{"compound": "α-quartz SiO2", "space_group": "P3221", "system": "F on O's site next to Hf on Si's site, charge 0, spin 1/2, about C1 symmetry, nucleus: F with 1 Hf at 1.99 Å and 1 Si at 2.18 Å, part of the defect, 2.18 Å from the atom with the most spin", "method": "r2SCAN on HSE06 geometries", "remark": "this charge is never the stable one; in a test radical the isotropic part was over 25% off the all-electron value", "¹⁹F isotropic hfc constant [MHz]": 567, "¹⁹F axial hyperfine parameter (A∥ − a_iso)/2 [MHz]": 205}
{"compound": "baddeleyite-type HfO2", "system": "Sn–N complex (Sn_Hf–N_i), charge +2, spin 1/2, about C1 symmetry, nucleus: Sn with 6 O at 2.03 to 2.29 Å, part of the defect, 3.3 Å from the atom with the most spin", "method": "HSE06", "spin-up minus spin-down electron count in the atom's Voronoi cell [electrons]": 0.004, "site-projected net spin of s character (PAW sphere) [electrons]": 0.001, "spin-up minus spin-down p occupation in the atom's PAW sphere [electrons]": 0.001, "integrated d spin density inside the atomic PAW sphere [electrons]": 0.002, "N_f↑ − N_f↓ in the atom's PAW sphere [electrons]": 0.001}